I4/mmm HfH2(101) on Pnma CaSnO3(010); r2SCAN+rVV10 (remark: this method failed a lab check: work of separation); W_sep 2.76 J m⁻²
film of TiRu(111) on Pt2Si3(0001); r2SCAN+rVV10; W_sep 4.58 J m⁻²; shortest nearest-neighbor distance across the interface 2.31 Å; contact potential difference -0.124 eV
film of Au(100) on monoclinic HfO2(11-1); r2SCAN+rVV10 (remark: this method failed a lab check: work of separation); W_sep 0.849 J m⁻²
Pm-3m Sr3BiN(110) on I-42d CuInSe2(101); r2SCAN+rVV10; W_sep 0.994 J m⁻²; shortest nearest-neighbor distance across the interface 2.08 Å; potential step due to the interface dipole -3.24 eV
film of SrO(100) on cubic GeTe(100); r2SCAN+rVV10; W_sep 0.666 J m⁻²; shortest nearest-neighbor distance across the interface 1.85 Å; potential step due to the interface dipole -2.01 eV
film of Pd(100) on cubic La2O3(110); r2SCAN+rVV10 (remark: this method failed a lab check: work of separation); W_sep 1.34 J m⁻²
Fd-3m Si(100) on I4/mmm SrO2(001); r2SCAN+rVV10; W_sep 2.84 J m⁻²; shortest nearest-neighbor distance across the interface 1.57 Å; potential step due to the interface dipole -0.209 eV
film of hexagonal C(0001) on RbLaO2(0001); r2SCAN+rVV10 (remark: this method failed a lab check: work of separation); W_sep 0.298 J m⁻²
P42/mnm IrO2(101) on P-3m1 PtTe2(0001); r2SCAN+rVV10; W_sep 0.900 J m⁻²; shortest nearest-neighbor distance across the interface 2.28 Å; contact potential difference 0.841 eV
Fm-3m Cu(111) on R-3 ScCl3(0001); r2SCAN+rVV10 (remark: this method failed a lab check: work of separation); W_sep 0.287 J m⁻²
C2/m PaOBr3(001) on Pnma Nd2S3(101), fit 2; r2SCAN+rVV10; W_sep 0.401 J m⁻²; shortest nearest-neighbor distance across the interface 2.85 Å; potential step due to the interface dipole 0.675 eV
film of LiI(100) on SrTiO3(100); r2SCAN+rVV10; W_sep 0.704 J m⁻²; shortest nearest-neighbor distance across the interface 2.04 Å; potential step due to the interface dipole 0.822 eV